First-principles data

## amorphous SiO2 film surface with an areal OH density of 4.1/nm², butanal adsorbed, 1.45 nm² periodic slab model
transition-state theory on optB88-vdW//r2SCAN+rVV10 results
remark: not checked against measurements; one patch of a glass that a learned potential made; the slab has a lower form
Arrhenius activation energy of molecular desorption at 250 °C: 1.25 eV
log10 of the rate coefficient for molecular desorption in s⁻¹ at 150 °C: 3.0
log10 of the rate coefficient for molecular desorption in s⁻¹ at 250 °C: 5.9
log10 of the rate coefficient for molecular desorption in s⁻¹ at 350 °C: 7.8
log10 of the rate coefficient for molecular desorption in s⁻¹ at 450 °C: 9.2